Calculated properties

| crystal | space group | case | method | remark | result |
|---|---|---|---|---|---|
| tetragonal CaO6Sn2Sr | P4/mmm | on the lattice of CaSrTi2O6 | PBE | - | calculated Eg (direct) 3.957 eV |
| PbSn2 | P2 | - | PBE | doubtful: it includes the strain energy of another functional's geometry | heat of formation 0.09 eV/atom |
| trigonal AgInOS | P3m1 | - | PBEsol | - | a-axis lattice constant 3.729 angstrom; c lattice constant 6.373 angstrom; ρ 5.859 g cm⁻³; average nearest-neighbor distance ⟨dNN⟩ 2.295 angstrom |
| monoclinic Co3Li2MoO8 | Cc | - | PBE+U | - | maximum local spin moment 0.960 μ_B |
| monoclinic Ge2Sb2Te5 | Cm | -1.5% uniaxial strain along [001] | r2SCAN | - | strain energy 1.451 meV/atom; longitudinal stress in uniaxial tension (+) or compression (−) -0.958 GPa |
| rhombohedral CdHg4Se5 | R3m | - | PBEsol | - | calculated Eg 0.00 eV |
| tetragonal Mg5S4Te | I4/m | - | SevenNet-l3i5 (machine-learned potential) | - | heat of formation -1.24 eV/atom |
| orthorhombic GeO8PbSiSn | Imm2 | - | r2SCAN | - | directional harmonic mean hole mass ⟨1/mh*⟩⁻¹ 1.472 mₑ |
| cubic Mg3S4Zn | Pm-3m | -2.25% biaxial strain in the (001) plane | PBEsol | - | strain energy 10.79 meV/atom; average in-plane stress (tensile positive) -4.524 GPa |
| hcp Zn | P63/mmc | at 4 GPa | PBE+D3(BJ) | - | electronic density of states near the Fermi level (within about 0.2 eV) 0.174 states/eV per atom; mean Fermi velocity ⟨vF⟩ 14.65 10⁵ m/s |
| Ta2NbVSi4 | Pmmm | - | PBE | - | ρ 8.435 g cm⁻³; average nearest-neighbor distance ⟨dNN⟩ 2.554 angstrom; a-axis lattice constant 3.489 angstrom; lattice constant b 4.614 angstrom; c lattice constant 7.559 angstrom; average Ta-site bond length (12 nearest neighbors) 2.816 angstrom |
| orthorhombic Al3InN6Sc2 | Amm2 | - | LAK | - | calculated Eg (direct) 1.573 eV |
| Sn3C2Ge | P3m1 | at 12 GPa | PBE | - | electronic density of states near the Fermi level (within about 0.4 eV) 0.173 states/eV per atom |
| rhombohedral Al2IrMnPt4 | R-3m | - | PBEsol | - | magnetic moment per atom 0.52 μ_B/atom |
| In5P2As3 | Imm2 | -1% biaxial strain in the (010) plane | PBE | without LO-TO splitting | highest-frequency Γ mode without LO–TO splitting 306 cm⁻¹ |
| trigonal Cd2Hg2S3Se | P3m1 | - | PBEsol | - | bulk elastic modulus 58 GPa |
| rhombohedral AlBiO3 | R-3 | +1.2% biaxial strain in the (0001) plane | PBE+D3(BJ) | without LO-TO splitting | highest-frequency Γ mode without LO–TO splitting 690 cm⁻¹ |
| monoclinic NiPd3 | C2/c | - | r2SCAN | - | a-axis lattice constant 9.402 angstrom; lattice constant b 5.429 angstrom; c lattice constant 4.740 angstrom; ρ 11.08 g cm⁻³; average nearest-neighbor distance ⟨dNN⟩ 2.643 angstrom; cell angle beta (conventional cell) 110.5 deg |
| TiNbSi4 | I4/mmm | on the lattice of ScNbSi4 | WC | - | electronic density of states near the Fermi level (within about 0.2 eV) 0.757 states/eV per atom |
| tetragonal Al3CuNi4 | P4/mmm | - | PET-OMat-S (machine-learned potential) | - | single-crystal elastic constant C44 121.8 GPa |
| AlTaO4 | Cmc21 | +1.5% biaxial strain in the (001) plane, other dimensions held | PBEsol | - | average nearest-neighbor distance ⟨dNN⟩ 1.848 angstrom; shortest Ta–neighbor distance in the first coordination shell 1.820 angstrom; maximum distance from Ta to its first-shell neighbors 2.045 angstrom |
| L21 FeRu2Sn | - | - | r2SCAN | - | Debye temperature ΘD from the average sound velocity 418.6 K |
| orthorhombic HfO4Sn | Cmmm | - | PBEsol | - | maximum distance from Hf to its first-shell neighbors 2.092 angstrom |
| rhombohedral AlMo2SnTi4 | R-3m | - | vdW-DF-C09 | - | heat of formation -0.31 eV/atom |
| monoclinic C6MoTa5 | C2/m | at 10 GPa | PBEsol | - | electronic density of states near the Fermi level (within about 0.4 eV) 0.333 states/eV per atom |
| Al8Te3Se3S2 | P3m1 | on the lattice of Ga8Te3Se3S2 | HSE06@PBE | - | calculated Eg (direct) 1.766 eV |
| rhombohedral Al3O6Ti | R3 | - | PW91 | - | magnetic moment per atom 0.10 μ_B/atom |
| orthorhombic Hf3NbO8 | Amm2 | -3% uniaxial strain along [010] | PBEsol | - | strain energy 7.959 meV/atom; longitudinal stress in uniaxial tension (+) or compression (−) -7.818 GPa |
| Cl2Zn | - | ultrathin sheet, +2% biaxial strain in its plane | PBE+D3(BJ) | - | electron affinity (EA) 3.52 eV |
| PbTe | - | ultrathin sheet | PBEsol | - | in-plane ⟨Y2D⟩ 47.72 N/m |
| Ga2Li3S6Sc | - | ultrathin sheet | PBEsol | - | ionization potential (IP) 6.93 eV |
| Au4PbBi | F-43m | - | PBE | - | a-axis lattice constant 8.122 angstrom; ρ 14.93 g cm⁻³; average nearest-neighbor distance ⟨dNN⟩ 3.036 angstrom; shortest Au–neighbor distance in the first coordination shell 2.870 angstrom; maximum distance from Au to its first-shell neighbors 2.873 angstrom |